Compound & Space group & Functional & N(E_F) [per eV per atom] \\
\hline
Pd6In3Ga & P21/m & r2SCAN meta-GGA & 0.36 \\
cubic EuPdH3 & Pm-3m & r2SCAN meta-GGA & 0.26 \\
Zr3O & R32 & r2SCAN meta-GGA & 0.37 \\
trigonal Sc3NS2 & P-3m1 & r2SCAN meta-GGA & 0.38 \\
orthorhombic Ni3Ir & Pnma & r2SCAN meta-GGA & 0.96 \\
Sc2Ni3Ga9 & C2/c & r2SCAN meta-GGA & 0.51 \\
monoclinic AuAlBr5 & C2/c & r2SCAN+rVV10 & 0.056 \\
trigonal HgSnSe & P3m1 & r2SCAN+rVV10 & 0.13 \\
triclinic Cu5Au2Ga2 & P-1 & r2SCAN meta-GGA & 0.25 \\
orthorhombic BiNiSe & Pmn2_1 & r2SCAN meta-GGA & 0.48 \\
La2Ir5Ga4 & Fmmm & r2SCAN meta-GGA & 0.42 \\
orthorhombic YRu2AlC & Cmcm & r2SCAN meta-GGA & 0.82 \\